Formula & Space group & Theory & Elastic constant (C44) [GPa] & Elastic constant (C55) [GPa] & Elastic constant (C66) [GPa] & Elastic constant (C15) [GPa] & Elastic constant (C25) [GPa] & Elastic constant (C35) [GPa] \\
\hline
Sr2EuMoO6 & P21/c & r2SCAN & 61.2 & 51.5 & 66.4 & -3.4 & 9.6 & -10.8 \\